Computed values

With PET-OMAD-S (machine-learned potential), we obtain for BaPtInSn2 in Imm2 (+1.6% biaxial strain in the (001) plane, other dimensions held) an E_strain of 5.283 meV per atom and a mean in-plane stress σ∥ (positive = tensile) of 1.971 GPa.
With MS0, we obtain for TaNO in I41md (-3% biaxial strain in the (001) plane) an E_strain of 27.13 meV per atom and a mean in-plane stress σ∥ (positive = tensile) of -10.02 GPa.
With PET-OMat-S (machine-learned potential), we obtain for CrIr3 in Pm-3m (-0.75% biaxial strain in the (110) plane) an E_strain of 3.421 meV per atom and a mean in-plane stress σ∥ (positive = tensile) of -5.317 GPa.
Calculations on trigonal HfSeTe in P3m1, #156 (ε_biax = +2% in the (0001) plane) with SCAN+rVV10 yield an E_strain of 6.096 meV per atom and a mean in-plane stress σ∥ (positive = tensile) of 1.941 GPa.
With MACE-MPA-0 (machine-learned potential), we obtain for rhombohedral Sn₂Si₇C in R3m, #160 (ε_biax = -0.75% in the (0001) plane) an E_strain of 1.105 meV per atom and a mean in-plane stress σ∥ (positive = tensile) of -1.128 GPa.
Calculations on monoclinic Cd₂HgZnSe₄ in Cm, #8 (ε_biax = +0.8% in the (001) plane) with LDA yield an E_strain of 0.689 meV per atom and a mean in-plane stress σ∥ (positive = tensile) of 0.530 GPa.
Calculations on hexagonal Ga₄Se₃S in P6₃mc, #186 (ε_biax = -2.4% in the (0001) plane) with r²SCAN+D3(BJ) yield an E_strain of 11.87 meV per atom and a mean in-plane stress σ∥ (positive = tensile) of -3.471 GPa.
With r2SCAN, we obtain for cubic zinc monoselenide (-1.5% strain applied along the [111] axis) an E_strain of 1.734 meV per atom and a uniaxial tensile stress (negative in compression) of -1.569 GPa.
With PBEsol, we obtain for In3GaN4 in I-42m (+3% biaxial strain in the (001) plane, other dimensions held) an E_strain of 23.56 meV per atom and a mean in-plane stress σ∥ (positive = tensile) of 8.287 GPa.
With PET-OMAD-S (machine-learned potential), we obtain for monoclinic LuScIn₄S₈ in C2/m, #12 (ε_biax = -3% in the (010) plane) an E_strain of 8.603 meV per atom and a mean in-plane stress σ∥ (positive = tensile) of -1.731 GPa.
Calculations on BeZnSe2 in R3m (+1% uniaxial strain along [0001]) with r2SCAN yield an E_strain of 0.759 meV per atom and a uniaxial tensile stress (negative in compression) of 1.298 GPa.
With r2SCAN, we obtain for sinoite (disilicon dinitride oxide) (ε_biax = +1.5% in the (001) plane) an E_strain of 5.825 meV per atom and a mean in-plane stress σ∥ (positive = tensile) of 5.674 GPa.